{"compound": "cation-codoped polar orthorhombic ZrO₂ containing La (6.25% of cation sites) and Ta (6.25% of cation sites)", "system": "stress-free, one quasi-random Zr28La2Ta2O64 cell", "method": "DFT-HSE06", "remark": "not checked against measurements", "lattice parameter a [Å]": 5.293, "unit-cell edge b [Å]": 5.093, "lattice parameter c [Å]": 5.116}